{"formula": "amorphous Ga-Zn-O with Ga:Zn = 2:1", "case": "O atom (neighbours Ga at 1.87 Å (which has 4 O), Ga at 1.91 Å (4 O), Zn at 1.94 Å (4 O); 2.72 Å from the defect) at an O vacancy holding one H (charge 0; as H on metal; the missing O was bonded to 2 Ga and 1 Zn; nearest metals Ga at 1.6 Å, Zn at 1.8 Å, Ga at 3.0 Å, Zn at 3.3 Å and Ga at 3.4 Å)", "xc": "r2SCAN", "remark": "a learned potential made the glass; this form is never the stable one in HSE06", "s contribution to the local spin moment in the PAW sphere [electrons]": 0.013, "p component of the local spin magnetization in the PAW sphere [electrons]": 0.071}
{"formula": "vapor-phase ligand metathesis of Si(OCH3)4 with AlCl3 giving SiCl(OCH3)3 and Al(CH3O)Cl2", "xc": "collision-limit rate theory on r2SCAN-D4//ωB97X-D3(BJ)", "remark": "not checked against measurements; no saddle was found, and the real rate may be far lower; the pair may be trapped as a complex", "upper bound on log10 k_HPL at 100 °C (k in cm³/molecule/s)": -12.1, "upper bound on log10 k_HPL at 200 °C (k in cm³/molecule/s)": -11.3, "upper bound on log10 k_HPL at 300 °C (k in cm³/molecule/s)": -10.8, "upper bound on log10 k_HPL at 400 °C (k in cm³/molecule/s)": -10.4}
{"formula": "(101) face of alpha-cristobalite SiO2 carrying 4.9 hydroxyls per square nanometre as single silanols", "case": "O atom (in C2H6O2Sb; bonded to C and Sb; accepting an H bond from O) of the adsorbed product of the step O-Sb(OEt)2* + H2O → O-Sb(OH)(OEt)* + EtOH (earlier: Sb(OEt)3 binds at O-H and loses OEt as EtOH), θ = 0.61 nm⁻²", "xc": "r2SCAN ΔSCF on r2SCAN+rVV10 geometries", "remark": "not checked against measurements; the product may have lower forms; less sure, as electrons probably drifted into a level that the hole pulls down", "core-level O 1s binding-energy shift (relative to O bonded to C and Sb in gaseous Sb(OEt)3) [eV]": 0.67, "final-state (screening) part of the O 1s shift (relative to O bonded to C and Sb in gaseous Sb(OEt)3) [eV]": -0.62}
{"formula": "hexagonal La2O3", "sg": "P-3m1", "case": "(Si_La–V_O) defect complex, charge +2, spin 1/2, on the O site with 6 La at a mean 2.73 Å, about Cs symmetry, nucleus: La with 6 O at 2.33 to 2.66 Å, 3.85 Å from the atom with the most spin, mean of 2 alike", "xc": "PBEsol on HSE06 geometries", "remark": "the isotropic part lacks core polarization", "isotropic HFCC for lanthanum-139 [MHz]": 205, "anisotropic HF constant b of ¹³⁹La (defined by A∥ = a + 2b) [MHz]": 22.7}
{"formula": "amorphous phase of In-Ga-Zn-O with 3:2:1 cation stoichiometry", "case": "non-defective", "xc": "HSE06 on r2SCAN geometries", "remark": "such values missed their lab check; a learned potential made the glass", "mean ¹⁷O QCC magnitude (C_Q, average of 8 quenched configurations) [MHz]": 3.89, "mean absolute ¹⁷O quadrupolar coupling constant C_Q (minimum of 8 quenched samples) [MHz]": 3.78, "¹⁷O ⟨abs(C_Q)⟩ (max over 8 quenched cells) [MHz]": 4.10, "1σ dispersion of the mean absolute C_Q(¹⁷O) over 8 quenched samples [MHz]": 0.10, "mean magnitude of the ⁶⁷Zn nuclear quadrupole coupling constant C_Q, averaged over 8 quenched samples [MHz]": 21.3, "mean size of the quadrupole coupling C_Q of ⁶⁷Zn, lowest of 8 quenched samples [MHz]": 20.5}
{"formula": "Sr- and Nb-codoped o-Hf0.5Zr0.5O2 (Pca2₁), Sr at 6.25% and Nb at 12.5% of the cation sublattice", "case": "fully relaxed, single Hf13Zr13Nb4Sr2O64 SQS", "xc": "HSE06", "remark": "not checked against measurements", "Hill average of the bulk modulus, K_H [GPa]": 171, "arithmetic mean of the Voigt and Reuss shear moduli [GPa]": 90}
{"formula": "2H-AlN", "case": "(Si_Al–N_i) defect complex, charge -1, spin 1/2, about C1 symmetry, nucleus: Al with 4 N at 1.89 to 1.93 Å, 2.7 Å from the atom with the most spin", "xc": "HSE06", "remark": "this charge is never the stable one; the isotropic part lacks core polarization", "²⁷Al Fermi contact coupling A_iso [MHz]": -4.85, "b(²⁷Al) = (A_∥ − A_iso)/2 [MHz]": 6.30}
{"formula": "bare Ir(111)", "case": "O atom (in C10H9Co2O4; bonded to C; O-C 1.17 Å; one of 2 alike) of reacted dicobalt hexacarbonyl tert-butylacetylene (split into C10H9Co2O4 (on Ir), 2 × CO (on Ir) and H (on Ir)), coverage 0.63 per nm²", "xc": "PBEsol ΔSCF on r2SCAN+rVV10 geometries", "remark": "its lab check passed, but had no case like this; other products may be lower", "O 1s BE (vs. E_F, one-point calibration to experiment) [eV]": 531.01}